First-principles data

rhombohedral MgGa2GeO6 in R-3
functional: BLYP
formation energy: -1.90 eV per atom

trigonal Sc2PdNi3Al2 in P3m1
functional: r2SCAN-L
remark: doubtful: it includes the strain energy of another functional's geometry
formation energy: -0.65 eV per atom

AsGaO2S in P4mm
functional: PBEsol+D3(BJ)
formation energy: -1.08 eV per atom

O3-NaCoO2 in R-3m
functional: LAK
remark: doubtful: it includes the strain energy of another functional's geometry
formation energy: -1.73 eV per atom